Simulation summary

Calculations on BHF₂(a) → BF₂(a) + H(a) on the Pt(111) facet with harmonic transition-state theory on r2SCAN+rVV10//rev-vdW-DF2 (remark: the same calculation in rev-vdW-DF2 missed its lab check on barriers; no saddle was found on the path) yield a log10 of the forward rate constant in s⁻¹ at 200 °C of 13.0, a log10 of the forward rate constant in s⁻¹ at 300 °C of 13.1, a log10 of the forward rate constant in s⁻¹ at 400 °C of 13.1, a log₁₀(k_−1/s⁻¹), reverse step, per site with θ = 1 for each reacting adsorbate, T = 300 °C of 0.2 and a reactive sticking coefficient at 300 °C (log10) of -0.4.